{"formula": "free-standing ZrO2 slab (parent phase: monoclinic P21/c, orientation: (001), cation layers: 6)", "case": "2×1 in-plane supercell, bare slab, 1 Be replacing Zr plus 1 O vacancy in a 54 Å² cell, dopants in the film's middle layers", "xc": "r2SCAN+rVV10", "remark": "not checked against measurements; the doped film is only metastable", "E_sol(Be) per Be, wurtzite BeO absorbed, monoclinic ZrO2 expelled [eV per Be]": 2.505, "absolute change in vacuum-level offset upon doping [eV]": 0.27}
{"formula": "freestanding (100)-oriented film of rocksalt MgO (Fm-3m, 7 cation layers thick)", "case": "p(3×3), clean surfaces, 1 Be on Mg sites per 79 Å², dopants in the central layers", "xc": "r2SCAN on r2SCAN+rVV10 geometries", "remark": "not checked against measurements", "solution energy (taking up wurtzite BeO and giving off rock-salt MgO) [eV per Be]": 1.744, "absolute change in vacuum-level offset upon doping [eV]": 0.32}
{"formula": "free-standing Hf0.5Zr0.5O2 slab (parent phase: monoclinic P21/c, orientation: (001), cation layers: 6)", "case": "Hf–Zr plane-alternated film, 2×1 periodicity, bare, 1 Be_Hf and 1 V_O per cell of area 53 Å², dopants in the surface cation layer on the lower-vacuum-level side of the undoped film", "xc": "r2SCAN+rVV10", "remark": "not checked against measurements", "E_sol(Be) per Be, wurtzite BeO absorbed, monoclinic HfO2 expelled [eV per Be]": 0.483, "doping-induced shift in the vacuum-level offset (high-E_vac side minus low-E_vac side, as assigned before doping) [eV]": 0.23}